Computed values

We ran DFT-r2SCAN on VP4 (C2/c) and found that its shortest distance between two atoms is 2.205 Å.

When Fe₈Co₂Si (C2/m) is calculated with DFT-PBEsol, the shortest distance between two atoms is 2.402 Å.

We ran DFT-HSE06 on InAl₂P₃ (Cc) and found that its shortest distance between two atoms is 2.358 Å.

When AuAg2Sn4 (C2/m) is calculated with DFT-r2SCAN, the shortest distance between two atoms is 2.799 Å.

We ran DFT-r2SCAN on Pd3Au8 (C2/m) and found that its shortest distance between two atoms is 2.821 Å.

When SrTeF6 (C2/m) is calculated with DFT-PBEsol, the shortest distance between two atoms is 2.079 Å.

We ran DFT-r2SCAN on the (001) surface plane of pyrite lithium superoxide (d_slab = 4.8 Å) (remark: doubtful) and found that its shortest distance between two atoms is 1.328 Å.

We ran DFT-PBEsol on Pd₂GeSi (P2₁) and found that its shortest distance between two atoms is 2.426 Å.

When Ca₂FeN₂ (C2/m) is calculated with DFT-PBEsol (remark: not the ground state), the shortest distance between two atoms is 1.787 Å.

When Sr₄Cu₂Al₃ (C2/m) is calculated with DFT-r2SCAN, the shortest distance between two atoms is 2.513 Å.

When HfTi₄MoN₆ (C2/m) is calculated with DFT-r2SCAN, the shortest distance between two atoms is 2.064 Å.

We ran DFT-HSE06 on MgCd₂O₃ (Cc) and found that its shortest distance between two atoms is 1.968 Å.

We ran DFT-r2SCAN on Sr₂ZnAl₃ (Cm) and found that its shortest distance between two atoms is 2.718 Å.

We ran DFT-HSE06 on MgPb₃S₃Se (Cm) and found that its shortest distance between two atoms is 2.663 Å.

We ran DFT-r2SCAN on Ca₂GaGeAs (P2₁/m) and found that its shortest distance between two atoms is 2.371 Å.

When BaCuBSe₃ (C2/m) is calculated with DFT-PBEsol, the shortest distance between two atoms is 1.937 Å.